DFT results

single gas-phase pair of neutral Ag and Au atoms, spin treatment: unrestricted, state: lowest found / scalar-relativistic r2SCAN / expectation value of the total spin-squared operator S² at r = 0.9 Å 0.00 / expectation value of the total spin-squared operator S² at r = 1 Å 2.44 / expectation value of the total spin-squared operator S² at r = 1.1 Å 6.01 / expectation value of the total spin-squared operator S² at r = 1.2 Å 2.32 / expectation value of the total spin-squared operator S² at r = 1.3 Å 0.00 / expectation value of the total spin-squared operator S² at r = 1.4 Å 0.00
ZrCl4/a-SiO2 (dried surface, strained exposed Si, 1.4 free OH nm⁻²), coverage 0.69 per nm², reacted: split into ZrCl3 (on O) and Cl (on Si), 1 Zr-Cl bond opened / RPBE-D3//r2SCAN+rVV10 (remark: the same calculation in r2SCAN+rVV10 missed its lab check; one small patch, and a learned potential made the glass; the surface is metastable, as it has a lower form; other products may be lower) / energy change on reactive adsorption of the gas-phase molecule (negative if exothermic) -2.72 eV
(111) facet of Y2O3 in the bixbyite structure, hydroxylated to 3.1 bridging OH per nm², surface Y atom (bonded to 6 O; 1.6 Å below the surface's top heavy atom; one of 13 alike) / PBEsol ΔSCF on r2SCAN+rVV10 geometries (remark: its lab check passed, but had no case like this; less sure for a transition metal in a compound) / Y 3d5/2 core-level shift with respect to the substrate line 0.37 eV
dissociation of adsorbed AlClF into adsorbed AlCl and F on the Al/Rh-terminated RhAl(110) surface / r2SCAN+rVV10//rev-vdW-DF2 (remark: this method puts whole depositions too far uphill) / surface reaction energy ΔE, each adsorbate in its own cell 0.69 eV
the gas-phase dissociative ionization e⁻ + CHFClBr → CHFCl + Br⁺ + 2 e⁻ / r2SCAN-D4//ωB97X-D3(BJ) / thermochemical threshold at 0 K 14.45 eV
CCHCHCHCH(C)O + O → CCHCCHCH(C)O + OH reaction with all species adsorbed on Ru(10-15) / optB88-vdW//rev-vdW-DF2 (remark: the same calculation in rev-vdW-DF2 missed its lab check; a much lower path may exist) / reaction barrier referenced to the separately adsorbed reactants 2.05 eV
amorphous ternary oxide containing gallium and zinc in a mole ratio of 1 to 2, Ga atom (neighbours O at 1.84, 1.84, 1.87 and 1.88 Å; nearest metal Ga at 3.02 Å; 2.66 Å from the defect) at interstitial H (charge 0; as H on metal; nearest metals Zn at 1.8 Å, Zn at 2.3 Å, Zn at 2.4 Å, Ga at 2.7 Å and Ga at 2.8 Å) / HSE06 on r2SCAN geometries (remark: a learned potential made the glass; the structure isn't a minimum in HSE06; this form is never the stable one in HSE06) / local s spin magnetization inside the PAW sphere -0.002 electrons / α minus β p-electron population in the atom's PAW sphere -0.004 electrons / net spin of d character in the atom's projector augmented-wave sphere -0.001 electrons
monoclinic (P21/c) Hf0.5Zr0.5O2 with Sc on 3.12% of the cation sites and P on 3.12% of the cation sites, stress-free, one quasi-random Hf15Zr15ScPO64 cell / r2SCAN+rVV10 (remark: not checked against measurements) / bulk modulus K (VRH) 190 GPa / Hill average of the shear modulus, μ_H 90 GPa
one H2O molecule incorporated in a-Ga2O3 (intact or as two OH groups), charge 0, as two hydroxyls, with O bonded to Ga at 1.93 Å, Ga at 2.07 Å, Ga at 2.23 Å, and O bonded to Ga at 1.98 Å, Ga at 2.05 Å / r²SCAN (remark: a learned potential made the glass) / highest harmonic wavenumber of the defect with the host atoms frozen 3792 cm⁻¹ / mean q_Bader of that O -1.27 e
w-aluminum nitride, interstitial C (C_i), q = +1, S = 1/2, approximate Cs symmetry / DD-PBE0 on HSE06 geometries / combined contribution of all aluminum atoms to the net spin magnetisation 0.16 electrons / combined contribution of all carbon atoms to the net spin magnetisation 0.27 electrons / combined contribution of all nitrogen atoms to the net spin magnetisation 0.57 electrons
single gas-phase pair of neutral Ar and Ta atoms, lowest state found, φ defined by V(r) = (Z_1Z_2e²/4πε_0r)φ(r) / scalar-relativistic r2SCAN (remark: not checked against measurements; lacks spin-orbit coupling, which matters here) / screening function of the repulsive pair potential at 1 Å 0.00747 / screening function of the repulsive pair potential at 1.1 Å 0.00542 / screening function of the repulsive pair potential at 1.2 Å 0.00394 / screening function of the repulsive pair potential at 1.3 Å 0.00288 / screening function of the repulsive pair potential at 1.4 Å 0.00210 / screening function of the repulsive pair potential at 1.5 Å 0.00153
dissociative ionization of gas-phase MoO2FCl by electron impact to give MoOFCl⁺ + O + 2e⁻ / CCSD(T)//ωB97X-D3(BJ) (remark: not checked against measurements; some of this molecule's thresholds have a large triples correction) / thermochemical threshold at 0 K 15.66 eV
MoO2I2_ads → MoOI2_ads + O_ads on silicon-terminated Mo3Si(110) / optB88-vdW//rev-vdW-DF2 (remark: this method puts whole depositions too far uphill) / surface reaction energy ΔE, each adsorbate in its own cell 0.05 eV
hexagonal cadmium selenide, Ta atom occupying a Cd lattice site (Ta_Cd) / DD-RSH-CAM (remark: a further charge may be stable) / highest thermodynamically stable charge state 3 e / lower limit of the stable charge states 0.00 e
ionization of [V(OH)(H2O)5]²⁺ in water to H⁺ and the conjugate base [V(OH)2(H2O)4]⁺ / r2SCAN-D4/SMD//B3LYP-D4 with 12 explicit outer waters (remark: the same calculation in ωB97M-V/SMD missed its lab check; the method's mean absolute error on like measurements is 2.6 log units) / acid ionization constant (pK_a) at 25 °C 1.4
Si2Cl6* dissociation to SiCl2SiCl3* + Cl* over the hexagonal MoSi2(10-11) surface with Si termination / r2SCAN+rVV10//rev-vdW-DF2 (remark: not checked against measurements) / surface reaction energy ΔE, each adsorbate in its own cell -0.96 eV
the aqueous equilibrium [Co(H2O)6]²⁺ + NH3 ⇌ [Co(NH3)(H2O)5]²⁺ + H2O / r2SCAN-D4/SMD//B3LYP-D4 with no outer waters (remark: the same calculation in ωB97M-V/SMD missed its lab check; the method's mean absolute error on like measurements is 8.8 log units) / log10 of the complex formation constant at 25 °C 5.1
amorphous ternary oxide containing indium and zinc in a mole ratio of 1 to 5, O atom (bonded to 1 In and 3 Zn; 2.73 Å from the defect) at an O vacancy holding two H (charge 0; as two H on metals; the missing O was bonded to 3 In; nearest metals In at 2.0 Å, In at 2.3 Å, In at 2.8 Å, Zn at 3.5 Å and Zn at 3.6 Å) / HSE06 on r2SCAN geometries (remark: such values missed their lab check; a learned potential made the glass) / NQCC C_Q for ¹⁷O 3.51 MHz
polar orthorhombic (Pca21) Hf0.5Zr0.5O2 with B on 6.25% of the cation sites and compensating vacancies on 1.56% of the O sites, stress-free, one quasi-random Hf15Zr15B2O63 cell, single domain, axis 1 the long one and 3 along the polarization as counted from fluorite / r2SCAN+rVV10 (remark: not checked against measurements) / d33,f piezo coefficient of a clamped thin film (c-axis direction) -3.23 pm/V
nickel monoaluminide in Pm-3m, Hf atom occupying a Ni lattice site (Hf_Ni) / LAK + defect scattering theory (remark: not checked against measurements) / residual resistivity increase per at.% of defects, dilute limit 17.0 μΩ cm per at.%
molybdenum in Im-3m, Mo-site Mn at the energy barrier top for 1/2[11-1] shear on (112) / r²SCAN (remark: not checked against measurements) / E_seg at the site nearest the fault plane, negative for binding -0.378 eV
the gas-phase dissociative ionization e⁻ + SiI(OMe)3 → Si(OMe)3 + I⁺ + 2 e⁻ / B2GP-PLYP-D3(BJ)//ωB97X-D3(BJ) (remark: not checked against measurements) / thermochemical threshold at 0 K 13.87 eV
ionization equilibrium [RuO4] + H2O ⇌ H⁺ + [RuO4(OH)]⁻ in water / r2SCAN-D4/SMD//B3LYP-D4 with 12 explicit outer waters (remark: the same calculation in ωB97M-V/SMD missed its lab check; the method's mean absolute error on like measurements is 2.6 log units; a relaxation didn't converge) / acid ionization constant (pK_a) at 25 °C 11.9
a-InGaZnO4 (cooling rate 270 K/ps), O atom (neighbours Zn at 1.87 Å (which has 3 O), Ga at 1.94 Å (5 O), In at 2.18 Å (6 O), Ga at 2.20 Å (5 O); 2.79 Å from the defect) at an O vacancy (charge +2; the missing O was bonded to 1 Ga and 2 Zn; nearest metals Zn at 2.2 Å, Zn at 2.4 Å, Ga at 2.5 Å, Ga at 2.7 Å and Ga at 2.7 Å) / HSE06 ΔSCF on r2SCAN geometries (remark: not checked against measurements; a learned potential made the glass; includes a lasting rearrangement of the glass; without the cell's charged background, about 0.2 eV higher per unit of positive charge) / core-electron binding energy shift ΔCEBE of O 1s from the O mean in the defect-free film 0.49 eV